{"formula": "O2 adsorbed on 4H-SiC(000-1), with one H on each top C atom", "case": "coverage 1.02 per nm², intact", "xc": "r²SCAN+rVV10", "remark": "not checked against measurements; the gap nearly closes, so it's sensitive to the cell and method; at best metastable, as a reacted form is lower in r2SCAN+rVV10", "adsorption energy (negative if bound) [eV]": -0.10}
{"formula": "transition state of the gas-phase abstraction Rh(acac)(cod) + CH3 → Rh(CH3C(O)CHC(CH2)O)(cod) + CH4", "case": "doublet path; acac: acetylacetonate, cod: 1,5-cyclooctadiene", "xc": "ωB97X-D3(BJ)", "C-H distance (breaking bond) [Å]": 1.29, "C-H Mayer bond order (breaking bond)": 0.57, "C-H distance (forming bond) [Å]": 1.40, "C-H Mayer bond order (forming bond)": 0.49}
{"formula": "hydroxylated α-cristobalite SiO2(101) (single silanols, 4.9 OH/nm²)", "case": "band of the O-H stretch of weakly hydrogen-bonded OH bonded to Si (the lower in wavenumber of 2 such; one mode per cell) at the reacting site before the step O-SiMe3* + MoO2Cl2 → O-MoO2Cl* + SiMe3Cl (earlier: SiMe3(NMe2) binds at O-H and loses NMe2 as HNMe2), cell area 1.6 nm²", "xc": "PBEsol", "remark": "not checked against measurements; rough, from few k-points", "infrared intensity (per cell, summed over both in-plane directions) [km/mol]": 560}
{"formula": "the reaction CH3CH2I* → CH3CHI* + H* on Ru(0001) precovered with 1.9 chd per nm²", "case": "1.59 nm² cell, chd: 1,3-cyclohexadiene", "xc": "RPBE//rev-vdW-DF2", "remark": "only an estimate, as no saddle converged; further bonds break past the saddle; the top lies below the separated reactants or products", "activation barrier from the adsorbed reactant [eV]": 0.77}
{"formula": "wurtzite GaN", "sg": "P63mc", "case": "B on Ga's site next to In on Ga's site, charge +1, spin 1/2, about C1 symmetry, nucleus: In with 4 N at 2.09 to 2.16 Å, part of the defect, 3.83 Å from the atom with the most spin", "xc": "HSE06", "quadrupole coupling eQVzz/h of ¹¹⁵In [MHz]": 89.0, "field-gradient asymmetry η": 0.61, "net spin on the atom (in its Voronoi cell) [electrons]": 0.000}
{"formula": "Zn2SnO4 (P4122) with 6.25% Ta substitution for Zn (1.5×10²¹ cm⁻³)", "case": "ordered neutral dopants, site CN = 6 (O neighbors), undoped-host lattice (r2SCAN), site sym. 1, w/o SOC", "xc": "r²SCAN", "remark": "not checked against measurements; its carriers are neither clearly free nor bound", "calculated mean energy of the lowest majority-spin impurity band in the gap (above the valence band edge) [eV]": 0.15, "calculated bottom of the lowest majority-spin impurity band in the gap (above the valence band edge) [eV]": 0.10, "calculated top of the lowest majority-spin impurity band in the gap (above the valence band edge) [eV]": 0.20, "filling of the lowest majority-spin impurity band in the gap [%]": 100, "share on Ta of the lowest majority-spin impurity band in the gap [%]": 1, "share on Ta's neighbors of the lowest majority-spin impurity band in the gap [%]": 7}
{"formula": "Si segregated to the Ir(111)/Ru(0001) coherent interface", "case": "area per solute 0.77 nm², surface cell ratio 1:1, relative rotation 0°, residual Ru strain 0.5% / 0.5%", "xc": "RPBE", "remark": "the same calculation in r2SCAN missed its lab check; an idealized interface, with no sites tried inside the Ru; the conductor would break within itself first", "Rice-Wang change in the work of separation per solute atom (negative if embrittling) (solute on the Ir fracture surface) [eV]": -0.87}
{"formula": "heavily Si-doped GaAlAs2 (P-4m2) with 3.12% substitution on the As sublattice (6.8×10²⁰ cm⁻³)", "case": "atomically ordered alloy, neutral dopants on a regular lattice, r2SCAN cell of the dopant-free crystal, SOC off", "xc": "TASK on r²SCAN geometries", "remark": "the same calculation in HSE06 missed its lab check", "optical effective mass of the holes [m_e]": 0.504, "unscreened plasma energy [eV]": 1.37}
{"formula": "amorphous La2O3 with one added In atom", "case": "q = 0, ensemble mean over amorphous models, lowest-energy site in each", "xc": "r²SCAN+rVV10 on r²SCAN geometries", "remark": "not checked against measurements; a learned potential made the glass; the glass settled further in some cells; charge or spin leaves the guest in some cells", "solution energy (against bulk In) [eV]": 0.23, "solution energy (against a free In atom) [eV]": -2.42}
{"formula": "gaseous WClBr4", "case": "name: tetrabromochlorotungsten", "xc": "G0W0@ωB97X-D3(BJ)//ωB97X-D3(BJ)", "remark": "not checked against measurements", "binding energy of occupied level 7 (counted from the highest, with levels of like energy grouped) [eV]": 11.4, "binding energy of occupied level 8 (counted from the highest, with levels of like energy grouped) [eV]": 12.3, "binding energy of occupied level 9 (counted from the highest, with levels of like energy grouped) [eV]": 12.6, "binding energy of occupied level 10 (counted from the highest, with levels of like energy grouped) [eV]": 12.8, "binding energy of occupied level 11 (counted from the highest, with levels of like energy grouped) [eV]": 13.2, "binding energy of occupied level 12 (counted from the highest, with levels of like energy grouped) [eV]": 13.3}
{"formula": "adsorbed SiH3Cl on the silicon-terminated (10-12) surface of NbSi2 already bearing 7.8 CH3O per square nanometer", "case": "surface cell area 1.53 nm²", "xc": "optB88-vdW//rev-vdW-DF2", "remark": "the same calculation in rev-vdW-DF2 missed its lab check on clean surfaces; the surface itself rearranges; an adsorbed state may be short-lived; it may split as it lands", "adsorption energy (negative if bound) [eV]": -0.33}
{"formula": "the aqueous equilibrium [ZnI(H2O)5]⁺ + I⁻ ⇌ [ZnI2(H2O)2] + 3 H2O", "xc": "LC-ωPBE-D3(BJ)/SMD//B3LYP-D4 with no outer waters", "remark": "the same calculation in ωB97M-V/SMD missed its lab check; the method's mean absolute error on like measurements is 10.4 log units", "log10 of the binding constant at 25 °C": 9.2}